DFT results

formula, system, theory, remark, result
4H-SiC(000-1) with all other sites capped by H, "reaction SiH2Cl2(g) → SiH2Cl* + Cl* (dissociative adsorption) at two neighbouring top atoms (bare C and bare C), 0.98 nm² cell", transition-state theory on r2SCAN+rVV10, this method missed its lab check on barriers; a barrierless path may exist; a spin crossing wasn't calculated; its electronic state is in doubt, "log10(rate/s⁻¹) per free site from the gas at 1 Torr, 1100 °C 1.6; log10(rate/s⁻¹) per free site from the gas at 1 Torr, 1350 °C 1.8; log10(rate/s⁻¹) per free site from the gas at 1 Torr, 1600 °C 1.9; common logarithm of the rate constant in s⁻¹ for the adsorbed reactant to cross the barrier at 1100 °C 10.6"
amorphous oxide with a metal composition of In:Ga:Zn = 1:1:4, "O atom (bonded to 1 Ga and 3 Zn; 3.26 Å from the defect) at an O vacancy (charge +2; the missing O was bonded to 1 In, 1 Ga and 1 Zn; nearest metals In at 2.3 Å, Zn at 2.5 Å, Ga at 2.7 Å, In at 3.4 Å and In at 3.5 Å)", LAK on r2SCAN geometries, such values missed their lab check; a learned potential made the glass, ¹⁷O quadrupole coupling constant (C_Q) -2.20 MHz
amorphous Ga₂O₃, "Ga atom (bonded to 4 O; to 5 O without the defect; 2.23 Å from the defect) at interstitial H (charge +1; as a hydroxyl; nearest metals Ga at 2.2 Å, Ga at 2.3 Å, Ga at 2.6 Å, Ga at 2.9 Å and Ga at 2.9 Å)", r²SCAN, "not checked against measurements; a learned potential made the glass; includes a lasting rearrangement of the glass; without the cell's charged background, about 0.2 eV higher per unit of positive charge; with the core hole its sign may differ", "initial-state Ga 1s core-level binding energy shift relative to the Ga average in the defect-free film 0.22 eV; Ga 1s binding energy shift in the initial-state approximation, relative to the same atom without the defect 0.12 eV"
formation of AlBr₂* and CH₃CH(CH₂)CH₃* from Al(CH₃CH(CH₂)CH₃)Br₂* on the Al-terminated γ-TiAl(110) slab, -, optB88-vdW//rev-vdW-DF2, this method puts whole depositions too far uphill, "surface reaction energy ΔE, each adsorbate in its own cell 0.29 eV"
amorphous AlOF, "ligand transfer F* + TiCl4 → Cl* + TiFCl3, which hands Cl to a top Al atom (originally bonded to 4 F and 2 O), 1.39 nm² cell", HSE06-D3(BJ)//r2SCAN+rVV10, not checked against measurements; one site of one small amorphous model; the product has a lower form; the starting site has a lower form, ΔE (separated reactants → separated products) 1.14 eV; product desorption energy 1.79 eV
gaseous SbMe3, name: trimethylantimony, ωB97M-V without VV10//ωB97X-D3(BJ), not checked against measurements, average static electronic dipole polarizability 12.7 Å3
aqueous half-reaction [Cu(C3H4N2)2(H2O)4]²⁺ + e⁻ ⇌ [Cu(C3H4N2)2]⁺ + 4 H2O, "ligand, in any protonation state: imidazole", LC-ωPBE-D3(BJ)/SMD//B3LYP-D4 with no outer waters and a literature proton hydration energy, the same calculation in ωB97M-V/SMD missed its lab check; the method's mean absolute error on like measurements is 0.44 V, standard half-cell reduction potential versus SHE 1.02 V
Mo(NH)Cl* on the Mo/N-terminated β-Mo₂N(001) surface, -, optB88-vdW//rev-vdW-DF2, the same calculation in rev-vdW-DF2 missed its lab check, "formation energy ΔEf with respect to solid molybdenum and gaseous HCl, NH₃ and H₂ -1.91 eV"
surface reaction CH₂CH* + O* ⟶ CH₂C* + OH* on the Rh(111) slab, -, harmonic transition-state theory on RPBE//rev-vdW-DF2, -, "common logarithm of the rate constant of the forward reaction in s⁻¹ per site, at 200 °C and unit coverages 2.2; common logarithm of the rate constant of the forward reaction in s⁻¹ per site, at 300 °C and unit coverages 4.2; common logarithm of the rate constant of the forward reaction in s⁻¹ per site, at 400 °C and unit coverages 5.6; log10 of the reverse reaction rate per site in s⁻¹ at unit coverages and 300 °C 2.7"
atomic selenium (one atom) on a free-standing pristine two-layer sheet of hexagonal SiO₂, -, r2SCAN+rVV10, r2SCAN+rVV10 missed the one such barrier measured, energy of the penetration transition state with respect to the isolated atom 0.83 eV
Cl impurity at the Σ9 (114)[1-10] symmetric tilt grain boundary in body-centered cubic Mo, one solute atom per 0.84 nm², PBEsol, the same calculation in r2SCAN missed its lab check, solute segregation energy to the lowest-energy site from a substitutional site in bulk Mo (negative if bound) -2.32 eV
fcc Ir(111) roughened by a two-layer-high mound of about one monolayer of its own atoms, 102 Å² surface cell, LAK + Boltzmann transport, the same calculation in r2SCAN missed its lab check, "diffuse scattering fraction 1 - p (0 for specular scattering) 0.912; thickness-normalized surface resistivity contribution, Δρ·t per surface, thick film 5.40 μΩ cm nm"